Calculated properties

1. stannic sulfide (SnS$_{2}$) in R$\bar{3}$m: r²SCAN+rVV10 modulus of rigidity (G) 23 GPa, E-modulus 57 GPa
2. PbGe3Se4 in Pm: r²SCAN+rVV10 modulus of rigidity (G) 21 GPa, E-modulus 51 GPa
3. Ni$_{2}$ScSn$_{2}$Ti in R3m: r²SCAN modulus of rigidity (G) 57 GPa, E-modulus 147 GPa
4. Ge$_{3}$Te$_{4}$ in R$\bar{3}$m: r²SCAN modulus of rigidity (G) 7 GPa, E-modulus 19 GPa